DFT results

* α-cristobalite SiO2(101) with 4.9 single silanols per nm², reaction O-H* + SiH3Me → O-SiH2Me* + H2 (first ligand exchange), 1.63 nm² cell: r2SCAN+rVV10 E_HOMO − E_vac of the slab after the reaction step with any gaseous product removed -7.87 eV, lowest unoccupied energy level of the product slab with respect to vacuum, without any gaseous by-product -1.32 eV, difference in surface-normal dipole per cell, reacted surface without any gaseous product minus the step's starting surface (positive towards the vacuum) 0.26 e Å